{"formula": "Tl2Ge2Te3", "sg": "C2, no. 5", "xc": "r2SCAN+rVV10", "lowest optical phonon frequency at Γ [cm⁻¹]": 23, "highest phonon frequency at Γ with the non-analytical term correction [cm⁻¹]": 176}
{"formula": "SnSO4 (tin(II) sulfate)", "sg": "Pnma, no. 62", "xc": "r2SCAN+rVV10", "lowest optical phonon frequency at Γ [cm⁻¹]": 36, "highest phonon frequency at Γ with the non-analytical term correction [cm⁻¹]": 1245, "minimum principal static dielectric constant ε_s,min": 11.06}
{"formula": "ThNF (thorium nitride fluoride)", "sg": "P-3m1, no. 164", "xc": "r2SCAN+D4", "lowest optical phonon frequency at Γ [cm⁻¹]": 30, "highest phonon frequency at Γ with the non-analytical term correction [cm⁻¹]": 641, "minimum principal static dielectric constant ε_s,min": 10.91}
{"formula": "AuRbS2", "sg": "P4/mbm, no. 127", "xc": "r2SCAN+rVV10", "lowest optical phonon frequency at Γ [cm⁻¹]": 32, "highest phonon frequency at Γ with the non-analytical term correction [cm⁻¹]": 360}